Computed values

compound  symmetry  case  theory  remark  result
MgTa2O6 (magnesium ditantalate)  Amm2  -  vdW-DF3-opt2  doubtful  electron effective mass 1.48 electron masses
Sr3Ti2ZrO9 (strontium titanium zirconium oxide)  P-3m1  +2.4% (0001) biaxial strain, out-of-plane dimension fixed  r²SCAN  -  lowest optical phonon at the zone centre (negative if imaginary) -131.7 cm⁻¹; mean electronic relative permittivity 5.115; long-wavelength refractive index (mean over directions) 2.262; birefringence (extraordinary less ordinary index) -0.024